| compound | space group | system | theory | remark | ΔE_sub [eV] |
|---|---|---|---|---|---|
| Y2ZrRh3 intermetallic | P-3m1 | Sr substituting for Y, 1 out of 12 | OFR2 | doubtful: it includes the strain energy of another functional's geometry | 1.60 |
| tetragonal strontium titanium oxide | I4/mcm | Cu substituting for Ti, 1 out of 8 | DFT-r2SCAN | - | 10.11 |
| calcium hafnium oxide Ca2HfO4 | Pbam | Zr substituting for Hf, 1 out of 4 | rev-vdW-DF2 | doubtful: it includes the strain energy of another functional's geometry | 0.37 |
| vacancy-ordered double perovskite rubidium hexachlorohafnate | Fm-3m | Ta substituting for Hf, 1 out of 4 | DFT-PBEsol | - | 3.21 |